| crystal | case | functional | remark | result |
|---|---|---|---|---|
| an isolated pair of neutral Lu and Ta atoms | lowest electronic state found, head-on collision, by centre-of-mass energy | scalar-relativistic ωB97M-V | not checked against measurements; lacks spin-orbit coupling, which matters here | distance of closest approach (at 1 eV) 2.031 Å; distance of closest approach (at 3 eV) 1.892 Å; distance of closest approach (at 10 eV) 1.668 Å; distance of closest approach (at 30 eV) 1.448 Å; distance of closest approach (at 100 eV) 1.192 Å |
| an isolated pair of neutral La and Re atoms | lowest electronic state found, head-on collision, by centre-of-mass energy | scalar-relativistic r2SCAN | not checked against measurements; r2SCAN's free La atom has a configuration that isn't the lowest in CCSD(T); lacks spin-orbit coupling, which matters here | distance of closest approach (at 1 eV) 1.812 Å; distance of closest approach (at 3 eV) 1.755 Å; distance of closest approach (at 10 eV) 1.633 Å; distance of closest approach (at 30 eV) 1.464 Å; distance of closest approach (at 100 eV) 1.233 Å; distance of closest approach (at 300 eV) 1.007 Å |
| an isolated pair of neutral Fe and W atoms | lowest electronic state found, head-on collision, by centre-of-mass energy | scalar-relativistic CCSD(T) | not checked against measurements; lacks spin-orbit coupling, which matters here; a point of its curve is missing; less sure, as one determinant describes the pair poorly | distance of closest approach (at 3 eV) 1.561 Å |